wurtzite GaN (space group P63mc), Os on Ga's site, charge +2, spin 1/2, about Cs symmetry, nucleus: Ga with 4 N at 1.93 to 2.03 Å, 3.27 Å from the atom with the most spin, mean of 2 alike by HSE06 (remark: the isotropic part lacks core polarization) → principal ⁶⁹Ga hyperfine value (smallest in size) 13.0 MHz, principal ⁶⁹Ga hyperfine value (middle in size) 13.7 MHz, principal ⁶⁹Ga hyperfine value (largest in size) 27.5 MHz
Au (space group Fm-3m, No. 225), in tension along [100], other stresses relaxed by RPBE (remark: past the first instability in r2SCAN) → true tensile stress (at 7.5% tensile strain) 3.10 GPa
SiO2(101) (α-cristobalite, single SiOH: 4.9 nm⁻²), C atom (in C5H12CuNO; bonded to H, O and 2 C) of the adsorbed product of the step O-H* + Cu(dmap)2 → O-Cu(dmap)* + Hdmap (dmap = 1-dimethylamino-2-propoxo), coverage 0.61 per nm² by PBEsol ΔSCF on r2SCAN+rVV10 geometries (remark: its lab check passed, but had no case like this; the product may have lower forms) → core-level C 1s binding energy (from the vacuum level of the adsorbate-free surface, calibrated to one measured line) 292.45 eV
elementary step SiH3CH3* ⟶ CH3* + SiH3* on NbSi2(10-12) (Si termination) precovered with 3.9 N(CH3)2/nm², 1.53 nm² cell by optB88-vdW//rev-vdW-DF2 (remark: the same calculation in rev-vdW-DF2 missed its lab check on clean surfaces' barriers; the surface itself rearranges; the layer rearranges into a higher form than its reference, and a lower one may exist) → reverse activation barrier from the separately adsorbed products 2.32 eV, energy of the transition state relative to the gas-phase reactant 1.95 eV
the reaction SiI* → I* + Si* on Si-terminated HfSi(210) (axes b < c < a) by rev-vdW-DF2 (remark: this method missed its lab check) → activation barrier from the adsorbed reactant 0.09 eV
monoclinic (P21/c) ZrO2 with Sr on 3.12% of the cation sites and Nb on 6.25% of the cation sites, stress-free, one quasi-random Zr29Nb2SrO64 cell by r2SCAN → mean static permittivity (at fixed strain) 21.4, lowest principal static permittivity (at fixed strain) 17.1, middle principal static permittivity (at fixed strain) 22.7, highest principal static permittivity (at fixed strain) 24.5
amorphous InGaZnO4 with 6.9 OH/nm², band of the O-H stretch of hydrogen-bonded OH bonded to Ga and In (the lower in wavenumber of 2 such; one mode per cell) at the reacting site before the step O-SiH2(NEt2)* + H2O → O-SiH2(OH)* + HNEt2 (earlier: SiH2(NEt2)2 binds at O-H and loses NEt2 as HNEt2), 1.2 nm² cell by PBEsol (remark: such values missed their lab check in r2SCAN+rVV10; one small patch, and a learned potential made the glass) → harmonic wavenumber 2989 cm-1
Re on Ti's site in amorphous TiSi, mean over sites by RPBE on r2SCAN geometries (remark: not checked against measurements; a learned potential made the glass) → substitution energy (against bulk Re and bulk Ti) 0.89 eV
a-GeO2, reaction Ge-O + HBr → Ge-Br + H-O of one molecule with one Ge-O bond, at one 1.75 Å bond picked as typical, with the attacked Ge bonded to 4 O, and the leaving O to 2 Ge at an angle of 135° to the bond by r2SCAN on r2SCAN+rVV10 geometries (remark: the same calculation in r2SCAN+rVV10 missed its lab check on reaction energies; a learned potential made the glass; the attacked bond doesn't fully break) → reaction energy (from the free gas and the empty glass, negative if favourable) 0.53 eV
monoclinic ZrO2 (space group P21/c), interstitial N, net spin 0 μB at charge -1 and 1 μB at charge -2 by HSE06 (remark: one charge is never the lowest (negative U)) → transition level above valence band (-1/-2) 4.59 eV, transition level below conduction band (-1/-2) 0.70 eV
amorphous Ga-Zn oxide (Ga:Zn = 2:1), O atom (of a hydroxyl; neighbours Zn at 2.03 Å (which has 4 O), Ga at 2.04 Å (5 O), Zn at 2.15 Å (4 O); H at 0.970 Å; 0.97 Å from the defect) at interstitial H (charge -1; as a hydroxyl; nearest metals Ga at 2.4 Å, Zn at 2.4 Å, Zn at 2.5 Å, Ga at 3.0 Å and Ga at 3.4 Å) by HSE06 ΔSCF on r2SCAN geometries (remark: a learned potential made the glass; metals trap two of the electrons; includes a lasting rearrangement of the glass; without the cell's charged background, about 0.2 eV higher per unit of positive charge) → core-level O 1s binding-energy shift (relative to its element's mean in the defect-free film) 1.88 eV
amorphous Ga-Zn mixed oxide with a molar Ga-to-Zn ratio of 1:2, Ga atom (bonded to 4 O; 3.47 Å from the defect) at an O vacancy (charge 0; the missing O was bonded to 1 Ga and 2 Zn; nearest metals Zn at 1.3 Å, Ga at 1.6 Å, Zn at 1.7 Å, Zn at 3.4 Å and Ga at 3.5 Å) by LAK on r2SCAN geometries (remark: such values missed their lab check; a learned potential made the glass) → quadrupole coupling C_Q of ⁷¹Ga -17.5 MHz
aqueous cleavage of the Sn-O bond of Sn(OH)3-OIn(OH)2(H2O) (a cluster model of an oxide of In, Ga, Zn or Sn, such as IGZO or ITO) by water, 3 further explicit waters, in pure water, hydrolysis by LC-ωPBE-D3(BJ)/SMD//B3LYP-D4 (remark: this method missed its lab check; the change with temperature is unreliable; the metal has fewer neighbors than in many solids, so may react far more easily than its film; the metal may hold too few waters; ωB97M-V's barriers on metals are below measured ones; forms with a further bridge, which can be much lower, were left out) → log10 of the Eyring rate per bond in s⁻¹ (80 °C, in pure water) 6.1, log10 of the Eyring rate per bond in s⁻¹ (160 °C, in pure water) 7.6
post-reaction complex for the gas-phase ligand metathesis SnH2(CH3)2 + AlH3 → SnH3(CH3) + AlH2(CH3), singlet by PW6B95-D3(BJ)//ωB97X-D3(BJ) (remark: not checked against measurements) → enthalpy at 298 K relative to the separated reactants -57.4 kJ/mol
wurtzite ZnO (space group P63mc, No. 186), Pd_Zn, charge +1, 3 unpaired electrons, no free-carrier scattering, 1e20 defects/cm³, 300 K, relaxation-time approximation by PBEsol (partly with r2SCAN force constants) + T-matrix and Boltzmann transport (remark: the same calculation in r2SCAN missed its lab check on dopants that give free carriers; the defect's scattering is probably a little low; leaves out scattering by the defect's spin or reorientation) → phonon frequency (below which 50% of the heat is carried) 2.2 THz, phonon mean free path (below which 50% of the heat is carried) 80 nm
bromine-doped ZnSe (F-43m) with a dopant concentration of 3.4×10²⁰ atoms/cm³ (1.56% of the selenium replaced), periodic array of neutral dopants, at the undoped r2SCAN lattice, no spin-orbit coupling by TASK on r2SCAN geometries (remark: the same calculation in HSE06 missed its lab check) → Fermi level above the valence band edge 3.540 eV, rise of the absorption edge 0.809 eV, optical effective mass of the electrons 0.324 m_e, unscreened plasma energy 1.21 eV